formula  space group  theory  remark  bulk over shear modulus  longitudinal sound speed [km/s]  transverse sound speed [km/s]  mean sound speed [km/s]  Debye temperature [K]  minimum lattice thermal conductivity [W/(m K)]
BiPd2Te  P-6m2  DFT-r2SCAN  metallic, and in good metals electrons carry most of the heat  3.82  3.67  1.62  1.82  193  0.49
Cu2S2Se2SiZn  Fmm2  DFT-r2SCAN  -  2.29  5.15  2.70  3.02  335  0.81
Mg3Ru2Sn3Zn  P-62m  DFT-r2SCAN  metallic, and in good metals electrons carry most of the heat  2.06  4.82  2.62  2.92  333  0.82
La8IrSe4S3  R-3m  r2SCAN+rVV10  metallic, and in good metals electrons carry most of the heat  2.04  4.35  2.37  2.64  262  0.56
Cu2In2Mg  P-3m1  DFT-r2SCAN  metallic, and in good metals electrons carry most of the heat  1.73  4.51  2.58  2.86  324  0.78
N4SrZr3  P63/mmc  DFT-r2SCAN  metallic, and in good metals electrons carry most of the heat  1.49  7.67  4.57  5.06  638  1.7
CHCuN7  P212121  r2SCAN+rVV10  -  1.60  4.46  2.61  2.89  378  1.0
ZnBeSe2  Pna21  DFT-r2SCAN  -  1.76  5.08  2.89  3.21  354  0.83
Ca8CuSn2  C2/m  DFT-r2SCAN  metallic, and in good metals electrons carry most of the heat  1.64  4.10  2.38  2.64  248  0.49
ZrPd6Bi  P4/mmm  DFT-r2SCAN  metallic, and in good metals electrons carry most of the heat  2.76  4.45  2.20  2.47  288  0.76
AgAu2Mg3Y3  P-62m  DFT-r2SCAN  metallic, and in good metals electrons carry most of the heat  2.78  3.96  1.95  2.19  230  0.54
C3H5N2NaO4S  P21/c  r2SCAN+rVV10  -  1.96  4.60  2.53  2.82  391  1.2
CrMn2Rh9  P4/mmm  DFT-r2SCAN  metallic, and in good metals electrons carry most of the heat  1.77  5.98  3.39  3.77  470  1.2
6H-AlCaSi  P63/mmc  DFT-r2SCAN  metallic, and in good metals electrons carry most of the heat  1.38  7.05  4.28  4.73  500  1.1
Sr2Ni3ZnGe4  P-4m2  DFT-r2SCAN  metallic, and in good metals electrons carry most of the heat  1.90  4.81  2.67  2.98  340  0.83
BeP2  P21/c  DFT-r2SCAN  -  1.28  8.57  5.30  5.85  687  1.7
Ca8N3P2  C2/m  DFT-r2SCAN  -  2.05  6.03  3.28  3.66  381  0.86
Ca3Ni2Zn9  Immm  DFT-r2SCAN  metallic, and in good metals electrons carry most of the heat  2.37  4.29  2.23  2.50  287  0.73
CuIn5Te8  P-42m  r2SCAN+rVV10  -  1.91  3.02  1.67  1.86  171  0.34
Mn3Ni3AsP2  P-62m  DFT-r2SCAN  metallic, and in good metals electrons carry most of the heat  2.01  5.56  3.04  3.39  434  1.2
ordered Rb0.5K0.5FeS2  C2  r2SCAN+rVV10  -  2.05  3.56  1.94  2.16  219  0.48
Pd3Se4  C2/m  DFT-r2SCAN  metallic, and in good metals electrons carry most of the heat  3.33  3.85  1.78  2.01  221  0.57
Fe2Si (diiron silicide)  P4/mmm  DFT-r2SCAN  metallic, and in good metals electrons carry most of the heat  2.02  7.24  3.95  4.41  597  1.7
AuIrLa2  P21/m  DFT-r2SCAN  metallic, and in good metals electrons carry most of the heat  3.87  3.07  1.34  1.52  152  0.36
Al10Rh2Sr  Cmcm  DFT-r2SCAN  metallic, and in good metals electrons carry most of the heat  1.42  7.00  4.22  4.66  545  1.3
Cr2Al  I4/mmm  DFT-r2SCAN  metallic, and in good metals electrons carry most of the heat  1.00  7.16  4.69  5.14  645  1.6
CaBi2Ta2O9 (calcium bismuth tantalate)  C2/m  DFT-r2SCAN  -  1.56  4.34  2.55  2.83  351  0.92
RuScZn4  F-43m  DFT-r2SCAN  metallic, and in good metals electrons carry most of the heat  1.70  5.57  3.20  3.55  435  1.1
Au3ScZr2  Cmmm  DFT-r2SCAN  metallic, and in good metals electrons carry most of the heat  4.14  3.89  1.66  1.88  206  0.55
Co2GaNi2  R-3m  DFT-r2SCAN  metallic, and in good metals electrons carry most of the heat  2.82  5.55  2.73  3.06  406  1.2
Ba3O9Sn2Zr  P-3m1  DFT-r2SCAN  -  1.60  6.57  3.84  4.25  521  1.3
ordered LaIr2Ga1.5Al0.5  P-4m2  DFT-r2SCAN  metallic, and in good metals electrons carry most of the heat  3.32  4.22  1.96  2.20  246  0.64